Task: estimate the r²SCAN+rVV10 result for a Hf atom (bonded to 4 Cl, and to F of the surface) of intact adsorbed HfCl4 on β-Si3N4(0001) with 6.0 F and 6.0 NH per nm² (surface coverage 0.67 nm⁻²).
Answer: shortest bond length Hf-Cl 2.30 Å, longest bond length Hf-Cl 2.35 Å, bond length Hf-F (to the surface) 2.39 Å and height above the adsorbate-free surface's top heavy atom 2.4 Å